[AM05] indium monotelluride, 2D slab, +0.5% uniaxial strain in its plane, at right angles to a shortest lattice vector: calculated smallest direct gap = 1.501 eV